DFT results

- a-Si3N4 surface at coverages of 4.3 nm⁻² for NH2 and 4.3 nm⁻² for NH, Ga atom (bonded to 3 C, and to N of the surface) of intact adsorbed GaMe3, coverage 0.86 per nm²: r2SCAN+rVV10 (remark: one small patch, and a learned potential made the glass; the surface is metastable, as it has a lower form) length of the shortest gallium–carbon bond 1.98 Å, maximum Ga–C bond length 1.99 Å, length of the Ga-N bond to the substrate 2.15 Å, vertical distance above the highest heavy atom of the adsorbate-free surface 0.7 Å
- clean (0001)-oriented α-Al2O3 surface, Ga atom (bonded to 3 C, and to O of the surface) of intact adsorbed GaEt3, coverage 0.73 per nm²: r2SCAN+rVV10 (remark: at best metastable, as a reacted form is lower) length of the shortest gallium–carbon bond 1.99 Å, maximum Ga–C bond length 2.29 Å, length of the Ga-O bond to the substrate 2.02 Å, vertical distance above the highest heavy atom of the adsorbate-free surface 1.8 Å